Simulation summary

compound; symmetry; case; method; remark; migration barrier within the (001) plane [eV]; Em (3D), upper bound [eV]; formation energy of the highest transition state for Si migration, referenced to bulk Si [eV]
V2AlC; P63/mmc; Si migration by the interstitial mechanism; optB86b-vdW on r²SCAN geometries; not checked against measurements; 0.34; 5.23; 3.17